Calculated properties

formula, system, theory, remark, result
P63/mmc Ru(10-11) on 4H SiC(11-20), -, r2SCAN+rVV10, -, shortest distance across 2.05 Å; interface dipole 0.21 eV
orthorhombic PtSi(100)/W(111) (Pm-3n), -, r2SCAN+rVV10, -, work of separation 5.48 J/m²; shortest distance across 2.44 Å; contact potential 0.78 eV
Rh(111)/Sr-ended orthorhombic perovskite-structured SrHfO3(010), -, r2SCAN+rVV10 with HSE06 band edges, -, electron barrier 2.77 eV
tetragonal MoO2(101)/cubic ScPtSb(110), -, r2SCAN+rVV10, -, shortest distance across 1.98 Å; interface dipole -0.45 eV
Be/AlN(000-1) interface, -, r2SCAN with HSE06 band edges, this method failed its lab check, electron barrier 2.03 eV; hole barrier 3.58 eV
P4/mbm Nb3B2(110) on P42/ncm AuBr(001), -, r2SCAN+rVV10, -, shortest distance across 2.59 Å; interface dipole -1.64 eV
substitutional Ni on the W site at the WSi2(110)/Si(111) interface, 1.95·10¹⁴ at./cm², HSE06, another sort of site lies lower; a lone dopant may differ; an idealized interface; the same calculation in r2SCAN failed its lab check, electron barrier 0.44 eV; hole barrier 0.72 eV
Ge_Si substitutional impurity at the PtSi(110)∥Si(111) interface, 1.3·10¹⁴ at./cm², HSE06, an idealized interface; the same calculation in r2SCAN failed its lab check, "energy relative to the main interface site (in place of Si, in the interior of Si) 0.07 eV; energy relative to the main interface site (in place of Si, in the third atomic layer of Si) 0.04 eV; energy relative to the main interface site (in place of Si, in the first atomic layer of Si) 0.00 eV; energy relative to the main interface site (in place of Si, in the interior of PtSi) 0.46 eV"